We ran HSE06+D3 on rhombohedral As2Te2S [R-3m, no. 166] and found that its calculated electronic band gap is 0.84 eV.